PbGeSiN4 [Imma] by r2SCAN (remark: without LO-TO splitting) -> ω_max(Γ) 794 cm^-1
B7P2As3Sb2 [#160], +3.6% isotropic strain within the (11-20) plane by CAM-B3LYP -> volume 15 Å³ per atom
La4Y4Bi3Sb [I4mm] by r2SCAN -> ρ 7.082 g cm⁻³, mean distance to the closest neighbouring atom 3.334 Å, cell length a 6.593 Å, cell length c 17.91 Å, avg. distance from Bi to its 9 NNs 3.372 Å, avg. distance from Sb to its 9 NNs 3.351 Å
In2PAs [#115] by PET-OMAD-S (machine-learned potential) (remark: without LO-TO splitting) -> ω_max(Γ) 311 cm^-1